{"formula": "perovskite-phase CaTiO₃ with Bi occupying 1 of the Ca sites and Sc occupying 1 of the Ti sites in 8 formula units", "case": "single SQS, zero stress, space group P1, pseudocubic axes with a ≤ b ≤ c", "xc": "r²SCAN+rVV10", "remark": "not checked against measurements", "lattice constant a [Å]": 3.837, "lattice constant b [Å]": 3.844, "lattice constant c [Å]": 3.847, "volume per formula unit [Å³]": 56.71}
{"formula": "perovskite BaZrO3 with 1 In for Zr and 1 Nb for Zr in 8 formula units", "case": "lowest arrangement found, stress-free, space group P-1, pseudocubic axes a ≤ b ≤ c", "xc": "PBEsol", "remark": "not checked against measurements; its symmetry isn't settled", "lattice constant a [Å]": 4.160, "lattice constant b [Å]": 4.172, "lattice constant c [Å]": 4.174, "volume per formula unit [Å³]": 72.43, "mean bond angle at the anions that join octahedra [degrees]": 172.9, "largest deviation of a cell angle from 90° [degrees]": 0.1}
{"formula": "layered hexagonal (held flat) Zn0.67Mg0.33O with Ca on 4.17% of the cation sites", "case": "stress-free, one quasi-random Zn30Mg16Ca2O48 cell", "xc": "r2SCAN", "remark": "not checked against measurements", "lattice constant a [Å]": 3.469, "lattice constant c [Å]": 4.367}
{"formula": "gallium phosphide (GaP)", "sg": "P6₃mc, no. 186", "case": "wurtzite", "xc": "r2SCAN", "lattice constant a [Å]": 3.843, "lattice constant c [Å]": 6.337}
{"formula": "polar orthorhombic ZrO₂ with Sn substituting for 6.25% of the cations", "case": "(001) growth plane, 0% biaxial strain, disorder represented by a single quasi-random Zr₃₀Sn₂O₆₄ supercell", "xc": "r2SCAN", "remark": "not checked against measurements", "lattice constant a [Å]": 5.297, "lattice constant b [Å]": 5.068, "lattice constant c [Å]": 5.100}
{"formula": "perovskite LaLuO3", "case": "(110) film at 0% biaxial strain, space group P-1, pseudocubic axes a ≤ b", "xc": "LDA", "remark": "not checked against measurements", "lattice constant a [Å]": 4.101, "lattice constant b [Å]": 4.106, "lattice constant c [Å]": 4.104, "volume per formula unit [Å³]": 69.11, "mean bond angle at the anions that join octahedra [degrees]": 142.6, "largest deviation of a cell angle from 90° [degrees]": 0.8}
{"formula": "rock-salt Zn₀.₆₇Mg₀.₃₃O doped with 16.7 at.% Sr (cation basis)", "case": "σ = 0, single SQS configuration, Zn₂₄Mg₁₆Sr₈O₄₈", "xc": "PBEsol", "remark": "not checked against measurements", "lattice constant a [Å]": 4.455}
{"formula": "layered hexagonal (held flat) ZnO with Hf on 2.08% of the cation sites and compensating vacancies on 2.08% of the cation sites", "case": "stress-free, one quasi-random Zn46HfO48 cell", "xc": "PBEsol", "remark": "not checked against measurements", "lattice constant a [Å]": 3.405, "lattice constant c [Å]": 4.530}
{"formula": "anatase TiO2 with 1 Pb for Ti and 2 interstitial H in 16 formula units", "case": "lowest arrangement found, stress-free, space group C2, the ideal anatase cell's axes a ≤ b", "xc": "PBEsol", "remark": "not checked against measurements", "lattice constant a [Å]": 3.761, "lattice constant b [Å]": 3.761, "lattice constant c [Å]": 10.125, "volume per formula unit [Å³]": 35.81, "largest deviation of a cell angle from 90° [degrees]": 0.2}
{"formula": "planar-constrained layered-hexagonal GaN:As (As on 2.08% of anion sites)", "case": "Ga₄₈N₄₇As periodic cell, no epitaxial constraint, relaxed lattice", "xc": "r2SCAN", "remark": "not checked against measurements", "lattice constant a [Å]": 3.313, "lattice constant c [Å]": 4.840}
{"formula": "o-Hf₀.₅Zr₀.₅O₂ (Pca2_1) anion-codoped with N (3.12% of the anion sites) and F (3.12% of the anion sites)", "case": "σ = 0, single SQS configuration, Hf₁₆Zr₁₆O₆₀N₂F₂", "xc": "r2SCAN", "remark": "not checked against measurements", "lattice constant a [Å]": 5.267, "lattice constant b [Å]": 5.058, "lattice constant c [Å]": 5.094}
{"formula": "Pr-doped polar orthorhombic Hf₀.₅Zr₀.₅O₂ (Pca2₁) with Pr on 18.8% of cation sites and charge-compensating vacancies on 4.69% of O sites", "case": "σ = 0, single SQS configuration, Hf₁₃Zr₁₃Pr₆O₆₁", "xc": "r²SCAN+rVV10", "remark": "not checked against measurements; the polar phase is strongly distorted", "lattice constant a [Å]": 5.262, "lattice constant b [Å]": 5.155, "lattice constant c [Å]": 5.183}
{"formula": "layered hexagonal (held flat) AlN with Ga on 4.17% of the cation sites and Lu on 4.17% of the cation sites", "case": "stress-free, one quasi-random Al44Ga2Lu2N48 cell", "xc": "PBEsol", "remark": "not checked against measurements", "lattice constant a [Å]": 3.329, "lattice constant c [Å]": 4.196}
{"formula": "B1-phase ZnO with Li occupying 16.7% and Y occupying 16.7% of cation sites", "case": "σ = 0, single SQS configuration, Zn₃₂Li₈Y₈O₄₈", "xc": "PBEsol", "remark": "not checked against measurements", "lattice constant a [Å]": 4.360}
{"formula": "(Mg, Si) co-doped layered hexagonal AlN with 8.33% Mg and 8.33% Si on the cation sites, layers held flat", "case": "in-plane cell vectors of the wurtzite phase's (0001) plane scaled by -1% biaxial strain, one special quasi-random Al₄₀Mg₄Si₄N₄₈ cell", "xc": "LDA", "remark": "not checked against measurements", "lattice constant a [Å]": 3.063, "lattice constant c [Å]": 4.415}
{"formula": "magnesium and tantalum co-doped zinc blende GaN, 8.33 at.% Mg and 4.17 at.% Ta on the cation sublattice", "case": "σ = 0, single SQS configuration, Ga₄₂Mg₄Ta₂N₄₈", "xc": "PBEsol", "remark": "not checked against measurements", "lattice constant a [Å]": 4.531}
{"formula": "GaN, layered hexagonal, buckling suppressed by constraint, In dopant on 8.33% of cation sites", "case": "in-plane cell vectors of the wurtzite phase's (0001) plane scaled by +3% biaxial strain, one special quasi-random Ga₄₄In₄N₄₈ cell", "xc": "PBEsol", "remark": "not checked against measurements", "lattice constant a [Å]": 3.308, "lattice constant c [Å]": 4.837}
{"formula": "boron and lanthanum co-doped zinc blende AlN, 8.33 at.% B and 8.33 at.% La on the cation sublattice", "case": "σ = 0, single SQS configuration, Al₄₀B₄La₄N₄₈", "xc": "r²SCAN+rVV10", "remark": "not checked against measurements", "lattice constant a [Å]": 4.421}
{"formula": "Al₀.₇₅Sc₀.₂₅N:Si,C (layered hexagonal, planarity enforced, Si = 4.17% of cations, C = 4.17% of anions)", "case": "σ = 0, single SQS configuration, Al₃₄Sc₁₂Si₂C₂N₄₆", "xc": "LDA", "remark": "not checked against measurements", "lattice constant a [Å]": 3.370, "lattice constant c [Å]": 4.216}
{"formula": "Pca2₁ HfO₂ with Ca on 3.12% and W on 3.12% of the cation sites", "case": "σ = 0, single SQS configuration, Hf₃₀CaWO₆₄", "xc": "LDA", "remark": "not checked against measurements", "lattice constant a [Å]": 5.185, "lattice constant b [Å]": 4.982, "lattice constant c [Å]": 5.004}
{"formula": "RP-type layered perovskite Ca₅Ti₄O₁₃", "case": "Cmc2_1 (No. 36), relaxed to zero stress, a ≤ b along the ideal RP parent axes", "xc": "LDA", "remark": "this method missed its lab check", "lattice constant a [Å]": 3.780, "lattice constant b [Å]": 3.780, "lattice constant c [Å]": 34.099, "volume per formula unit [Å³]": 243.59}
{"formula": "beryllium and zirconium co-doped zinc blende AlN, 8.33 at.% Be and 8.33 at.% Zr on the cation sublattice", "case": "σ = 0, single SQS configuration, Al₄₀Be₄Zr₄N₄₈", "xc": "r²SCAN+rVV10", "remark": "not checked against measurements", "lattice constant a [Å]": 4.391}
{"formula": "perovskite SrZrO3 with 2 In for Zr and 1 O vacancy in 8 formula units", "case": "lowest arrangement found, stress-free, space group Pm, pseudocubic axes a ≤ b ≤ c", "xc": "PBEsol", "remark": "not checked against measurements", "lattice constant a [Å]": 4.091, "lattice constant b [Å]": 4.093, "lattice constant c [Å]": 4.101, "volume per formula unit [Å³]": 68.67, "mean bond angle at the anions that join octahedra [degrees]": 154.3, "largest deviation of a cell angle from 90° [degrees]": 0.6}
{"formula": "perovskite-type SrHfO₃ with 2 Gd and 1 vacancy, both on the Sr sublattice, per 8 formula units", "case": "min-energy config. found, stress = 0, SG Pm, axes apc ≤ bpc ≤ cpc", "xc": "LDA", "remark": "not checked against measurements", "lattice constant a [Å]": 3.983, "lattice constant b [Å]": 4.008, "lattice constant c [Å]": 4.020, "volume per formula unit [Å³]": 64.17, "mean bond angle at the anions that join octahedra [degrees]": 152.2, "largest deviation of a cell angle from 90° [degrees]": 1.0}